Computed values

film of Pm$\bar{3}$m HfRu (110) on R3m MoS$_2$ (0001) | r2SCAN+rVV10 | shortest distance across: 2.30 Å | interface dipole: -0.49 eV
TiO2-terminated BaTiO$_3$ (001) covered by Sb (0001) | r2SCAN+rVV10 | spacing: 2.28 Å